Computed values

When a two-dimensional (2D) nanosheet of TaS2 is calculated with GGA-PBE, the lowest zone-centre optic mode frequency (negative when imaginary) is 218.7 cm^-1.
We ran TPSS on Pd5NiGe3 (space group Amm2) (-1.6% biaxial strain in the (001) plane) and found that its DOS within ~0.2 eV of E_F is 0.236 states/eV per atom, its energy difference ΔE with respect to the unstrained lattice is 4.310 meV/atom and its mean in-plane stress (negative in compression) is -2.972 GPa.
When SrAu2 (space group P6/mmm) (-1.5% biaxial strain in the (0001) plane) is calculated with PET-OMAD-S (machine-learned potential), the lowest zone-centre optic mode frequency (negative when imaginary) is 57.82 cm^-1.
We ran r²SCAN on In2SbBi (space group P4mm) (+2.25% biaxial strain in the (001) plane) and found that its calculated bandgap is 0.0 eV.